According to r2SCAN+U, AgCu7F12 [R-3] has an average Bader volume per Ag atom of 18.2 Å^3, an average Bader volume per Cu atom of 10.5 Å^3 and an average Bader volume per F atom of 11.8 Å^3.